An O atom (bonded to 1 In and 2 Ga; 3.33 Å from the defect) at interstitial H (charge +1; as a hydroxyl; nearest metals Ga at 2.3 Å, In at 2.6 Å, Ga at 2.7 Å, In at 2.9 Å and In at 2.9 Å) in amorphous InGaO_x (In/Ga = 1/5) was studied in r²SCAN (remark: such values missed their lab check; a learned potential made the glass; the sign means little, as η is near 1), where its ¹⁷O quadrupolar coupling constant C_Q equals 5.22 MHz and its asymmetry parameter η of the electric field gradient tensor equals 0.96.
Within ωB97M-V/SMD//B3LYP-D4 with 12 explicit outer waters, aqueous-phase [VO(C5H7O2)(H2O)3]+ (octahedral, doublet, ligand bound by 2 carbonyl O; ligand, in any protonation state: acetylacetonate) is found to have a net IAO charge on the outer-sphere waters of 0.35 e.
amorphous Ti54Al36N10 (melt-quenched) was studied in GGA-PBEsol (remark: a learned potential made the glass), where its dens. equals 4.02 g/cc.
Within r2SCAN+rVV10//rev-vdW-DF2, the reaction 6 HfN(s) + N2H4(g) → 2 Hf3N4(s) + 2 H2(g) (remark: not checked against measurements) is found to have a reaction energy without zero-point or thermal corrections of -2.75 eV, a Δ_rG at 200 °C, p_i = 1 bar for every gas of -3.48 eV, a Δ_rG at 300 °C, p_i = 1 bar for every gas of -3.53 eV and a Δ_rG at 400 °C, p_i = 1 bar for every gas of -3.60 eV.